Simulation summary

crystal, space group, functional, result
KLiNpBr6, P-31c, r²SCAN+U, mean atoms-in-molecules (AIM) charge on K 0.87 e; mean atoms-in-molecules (AIM) charge on Li 0.92 e; mean atoms-in-molecules (AIM) charge on Np 2.19 e; mean atoms-in-molecules (AIM) charge on Br -0.66 e
orthorhombic CsPmCdSe3, "Cmcm, no. 63", r²SCAN+rVV10, mean atoms-in-molecules (AIM) charge on Cs 0.81 e; mean atoms-in-molecules (AIM) charge on Pm 1.88 e; mean atoms-in-molecules (AIM) charge on Cd 0.65 e; mean atoms-in-molecules (AIM) charge on Se -1.11 e